1. α-cristobalite SiO2(101) with 4.9 single silanols per nm², band of the antisymmetric Mo-Cl stretch of Cl bonded to Mo (the lower in wavenumber of 2 such; one mode per cell) at the reacting site after the step O-MoCl4* + SiH4 → O-MoHCl3* + SiH3Cl (earlier: MoCl5 binds at O-H and loses Cl as HCl), 1.6 nm² cell: r2SCAN+rVV10 (remark: the product may have lower forms) ⟨d⟩ of the stretching bonds 2.311 Å
2. monoclinic HfO$_2$ (P2$_1$/c, monoclinic), Ag substituting for Hf (Ag$_\text{Hf}$), q = 0, S = 1/2, approximately C1 symmetry: PBEsol on HSE06 geometries sum of Ag atomic spin populations 0.01 electrons, sum of Hf atomic spin populations -0.02 electrons, sum of O atomic spin populations 1.01 electrons